First-principles data

r2SCAN+rVV10 predicts that a surface Ta atom (bonded to 5 N, and to F of the adsorbate; 0.5 Å below the adsorbate-free surface's top heavy atom) beside reacted CH3F (split into CH3 (on Ta) and F (on Ta)) on distorted cubic TaN(100) without adsorbates (at a coverage of 0.65/nm²) (remark: the thin slab distorts; the surface is metastable, as it has a lower form; other products may be lower) has a shortest bond length Ta-N of 2.14 Å, a longest bond length Ta-N of 2.29 Å and a bond length Ta-F (to the adsorbate) of 1.91 Å.